Computed values

Q: What does r2SCAN-D4/SMD//B3LYP-D4 give for acid hydrolysis of the Si–N bond of Si(NH2)2-NH in the Si(NH2)2NH(SiH2NH)2 ring (silicon nitride cluster model) with H3O⁺ in aqueous solution (microsolvated by 3 extra waters, 1 mol/L etchant, associative route, not the most favorable path found) (remark: this method missed its lab check; ωB97M-V's Si-N barriers are far below those from measured etch rates)?
A: The Gibbs energy barrier at 25 °C (largest rise from the reactants or any minimum reached first) is 29.5 kJ/mol.